DFT results

With r2SCAN+rVV10, we obtain for W at a substitutional site (W_Fe) in epsilon-Fe (4.17% W) (remark: doubtful) a density of states within about 0.4 eV of the Fermi level of 1.231 states/eV per atom.